Calculations on RbHSO4 in No. 7 with r²SCAN yield an energy offset between the first and second valence bands of 0.00 eV. With r²SCAN, we obtain for Ag4LiNa3Cl8 in No. 166 an energy offset between the first and second valence bands of 0.00 eV. Calculations on MgCu2Si4O12 in No. 2 with r²SCAN yield an energy offset between the first and second valence bands of 0.01 eV. With r2SCAN+rVV10, we obtain for Tl2H2Te in No. 166 an energy offset between the first and second valence bands of 1.61 eV. With r²SCAN, we obtain for RhAsS in No. 29 an energy offset between the first and second valence bands of 0.00 eV. Calculations on Er2H2IBr3 in No. 156 with r2SCAN+rVV10 yield an energy offset between the first and second valence bands of 0.00 eV. Calculations on C2HCl5 in No. 14 with r2SCAN+rVV10 yield an energy offset between the first and second valence bands of 0.00 eV. With r2SCAN+rVV10, we obtain for C4H5N3I2 in No. 2 an energy offset between the first and second valence bands of 0.10 eV. With r2SCAN+rVV10, we obtain for Hg3TlAs2Cl3 in No. 57 an energy offset between the first and second valence bands of 0.23 eV. With r2SCAN+rVV10, we obtain for AuRbBr4 in No. 14 an energy offset between the first and second valence bands of 0.00 eV. With r2SCAN+rVV10, we obtain for C17H15N3O4S in No. 2 an energy offset between the first and second valence bands of 0.17 eV. Calculations on K3BP2 in No. 15 with r2SCAN+rVV10 yield an energy offset between the first and second valence bands of 0.01 eV. Calculations on SrAsO3 in No. 1 with r²SCAN yield an energy offset between the first and second valence bands of 0.74 eV. Calculations on MgSO3 in No. 14 with r²SCAN yield an energy offset between the first and second valence bands of 0.00 eV. Calculations on NbTaAg2O6 in No. 123 with r²SCAN yield an energy offset between the first and second valence bands of 0.09 eV. Calculations on Cu2AgCsI4 in No. 23 with r2SCAN+rVV10 yield an energy offset between the first and second valence bands of 0.42 eV. With r2SCAN+rVV10, we obtain for PtRb2P2 in No. 63 an energy offset between the first and second valence bands of 0.91 eV. With r2SCAN+rVV10, we obtain for CsIn4Cl5 in C2/m an energy offset between the first and second valence bands of 0.48 eV. With r²SCAN, we obtain for RbZn2HP2O8 in No. 2 an energy offset between the first and second valence bands of 0.04 eV. With r2SCAN+rVV10, we obtain for C4H6AgN3 in Pna21 an energy offset between the first and second valence bands of 0.01 eV. With r²SCAN, we obtain for Pa2AgLiS6 in No. 146 an energy offset between the first and second valence bands of 0.02 eV. Calculations on Mo4ErNa5O16 in No. 88 with r²SCAN yield an energy offset between the first and second valence bands of 0.00 eV. Calculations on Sr3Al3NbSi2O14 in P321 with r²SCAN yield an energy offset between the first and second valence bands of 0.01 eV. With r2SCAN+rVV10, we obtain for C16H13NO4 in P-1 an energy offset between the first and second valence bands of 0.05 eV. Calculations on C6H4BrCu2N5 in Cc with r2SCAN+rVV10 yield an energy offset between the first and second valence bands of 0.00 eV. With r2SCAN+rVV10, we obtain for NH4HF2 in No. 53 an energy offset between the first and second valence bands of 0.00 eV. With r²SCAN, we obtain for Cd2La2AsPO2 in No. 99 an energy offset between the first and second valence bands of 0.00 eV. Calculations on Mg2NaRb2H7 in No. 139 with r²SCAN yield an energy offset between the first and second valence bands of 0.16 eV. With r2SCAN+U, we obtain for MoLiFrO4 in No. 216 an energy offset between the first and second valence bands of 0.00 eV. With r²SCAN, we obtain for HgRb2CsH5 in No. 140 an energy offset between the first and second valence bands of 0.75 eV. Calculations on ZnLiCsTe2 in No. 119 with r2SCAN+rVV10 yield an energy offset between the first and second valence bands of 0.00 eV. Calculations on Y5O4F7 in No. 41 with r²SCAN yield an energy offset between the first and second valence bands of 0.00 eV.